[r²SCAN] 4H-SiC [P63mc], boron–boron complex (B_C–B_Si), 4H polytype, charge -1, Cs symmetry, atom: the defect's B nearest to C, with 3 C and 1 B as neighbours: highest single-atom vibrational wavenumber with all other atoms frozen = 648 cm^-1, Einstein wavenumber along the intermediate principal axis (all other atoms fixed) = 637 cm^-1, single-atom vibrational frequency in the softest direction with all other atoms frozen = 555 cm^-1
[DD-PBE0 on HSE06 geometries] bixbyite In2O3, zinc–zirconium complex (Zn_In–Zr_In), charge +1, spin 1/2, on the In site with 6 O at a mean 2.19 Å and the In site with 6 O at a mean 2.19 Å, about C1 symmetry, nucleus: In with 6 O at 2.14 to 2.27 Å, 2.27 Å from the atom with the most spin (remark: the isotropic part lacks core polarization): isotropic part of the ¹¹⁵In hyperfine interaction = -55.1 MHz, ¹¹⁵In dipolar hyperfine coupling T (A∥ = A_iso + 2T) = -1.83 MHz
[r2SCAN+rVV10 with PBEsol's Born charges and ε∞] 8-formula-unit perovskite SrHfO3 cell containing 2 Na in place of Sr and 1 vacant O site, 0 K clamped monodomain response, lowest-energy atomic arrangement found, zero-stress geometry in Pm, axes a_pc ≤ b_pc ≤ c_pc (remark: this method missed its lab check; its force constants are noisier than usual): smallest eigenvalue of the static dielectric tensor = 22.6, intermediate principal value of the static permittivity tensor = 25.8, static dielectric constant ε_s (largest principal component) = 26.8
[r2SCAN+rVV10] a free-standing (001) film of 6 cation layers cut from polar orthorhombic (Pca21) ZrO2, polar axis c, 1×2 cell, with 2 × (OH⁻ added on the positive face and H⁺ added on the negative face), doped with 1 Nb for Zr and 1 N for O per 53 Å² cell, dopants in the outermost cation layer at the polarization's negative face (remark: not checked against measurements): Nb incorporation energy from monoclinic NbON with monoclinic ZrO2 formed = -0.714 eV per Nb
[rev-vdW-DF2] SiO2(101) (α-cristobalite, 4.9 single silanols/nm²), band of the rock of CH3 bonded to C (mixed with the C-C stretch of CH3 bonded to C; the 2nd highest in wavenumber of 3 such; 5 modes per cell) at the reacting site after the step O-H* + Mo(NtBu)2(NMe2)2 → O-Mo(NtBu)2(NMe2)* + HNMe2, lateral cell size 1.6 nm² (remark: such values missed their lab check in r2SCAN+rVV10; the product may have lower forms): intensity-weighted harmonic frequency ΣI_iω_i/ΣI_i = 923 cm^-1
[PBEsol at r2SCAN's lattice] zinc-blende GaAs [F-43m], B on Ga's site next to Cu on Ga's site, charge -2, Cs symmetry, local vibrational mode: the highest of 3: harmonic frequency calculated in the 64-atom host supercell with one k-point = 531 cm^-1
[r²SCAN] amorphous indium-zinc oxide (5:1 In:Zn), In atom (neighbours O at 2.07, 2.14, 2.15, 2.15 and 2.19 Å; nearest metal Zn at 3.02 Å; 2.54 Å from the defect) at an O vacancy (charge +2; the missing O was bonded to 2 In and 1 Zn; nearest metals Zn at 2.1 Å, In at 2.5 Å, In at 2.5 Å, Zn at 2.6 Å and In at 3.4 Å) (remark: not checked against measurements; a learned potential made the glass; without the cell's charged background, about 0.2 eV higher per unit of positive charge; with the core hole its sign may differ): initial-state contribution to the In 1s binding energy shift from the average over In atoms in the defect-free film = 0.05 eV, change in the atom's initial-state In 1s binding energy on introducing the defect = 0.52 eV
[r2SCAN ΔSCF on HSE06 geometries] amorphous Hf0.5Zr0.5O2/amorphous SiO2 heterostructure, O atom (bonded to 1 H at 0.96 Å, 1 Si at 1.68 Å and 1 Hf at 2.24 Å; bonded to the added H; 1.6 Å into the amorphous SiO2 from the interface) at interstitial H (charge +1; 2.0 Å into the amorphous SiO2 from the interface) in a stack (remark: atoms' shifts narrowly missed their lab check; one small model of the interface; includes this model's interface dipole; not converged with the cell's size): oxygen 1s binding energy minus its average over the interior of the amorphous Hf0.5Zr0.5O2 lacking the defect = 3.79 eV
[LAK on r2SCAN geometries] amorphous gallium-zinc oxide (2:1 Ga:Zn), Ga atom (bonded to 4 O at 1.80 to 1.92 Å), no defects, quench #8 (remark: such values missed their lab check; a learned potential made the glass): nuclear quadrupole coupling constant C_Q of ⁷¹Ga = 29.3 MHz
[r²SCAN] interstitial Si near the interface of SiO2 on Si3N4, 6.6 Å into the amorphous Si3N4 from interface 2, bonded to 4 N at charge +4, bonded to 1 H + 2 N + 1 Si at charge -2, Fermi level at the VBM of amorphous Si3N4, against Si (remark: one site in one model; its rebonding leaves an atom further out short of a bond; the defect moves or rebonds away from this site; not converged with the cell's size; not checked against measurements): E_form(q = +2) = -2.45 eV, E_form(q = +1) = -1.02 eV
[CCSD(T)//ωB97X-D3(BJ)] gas-phase dissociative electron attachment e⁻ + YCl3(NCMe) → YCl2(NCMe) + Cl⁻, NCMe: acetonitrile (remark: not checked against measurements): thermochemical threshold at 0 K = 1.74 eV
[r2SCAN+rVV10] bare rutile TiO2(110), reaction Ti* + iPrOH(g) → Ti(OiPr)* + H* (on O) at a top Ti atom (originally bonded to 5 O), 1.15 nm² cell (remark: not checked against measurements; sensitive to the slab's thickness): ligand uptake energy (negative = exothermic) = -1.67 eV